DFT results

* mono-H-terminated Si(111), one H per top-layer Si, etch step (*Si)3SiH + H2O(g) → (*Si)2SiH(OH) + *SiH (H2O breaking the Si-Si back bond), 1.15 nm² surface cell: transition-state theory on HSE06-D3(BJ)//r2SCAN+rVV10 (remark: r2SCAN+rVV10 missed its lab check on barriers) log10(rate/s⁻¹) per free site, from the gas at 1 Torr and 25 °C -26.2, log10(rate/s⁻¹) per free site, from the gas at 1 Torr and 250 °C -13.9, log10(rate/s⁻¹) per free site, from the gas at 1 Torr and 600 °C -7.2